DFT results

| formula | case | theory | remark | ¹⁷O NMR quadrupolar coupling parameter C_Q [MHz] |
|---|---|---|---|---|
| amorphous InGaZnO4 (cooled at 270 K/ps) | O atom (bonded to 1 In and 3 Zn; 3.48 Å from the defect) at interstitial H (charge -1; as a hydroxyl; nearest metals Zn at 2.4 Å, Ga at 2.4 Å, Ga at 2.5 Å, In at 2.7 Å and Zn at 2.7 Å) | LAK on r2SCAN geometries | such values missed their lab check; a learned potential made the glass; the structure isn't a minimum in HSE06; it may ionize in a larger cell; metals trap two of the electrons, and in HSE06 such forms are almost never as stable as charge +1; the sign means little, as η is near 1 | -0.95 |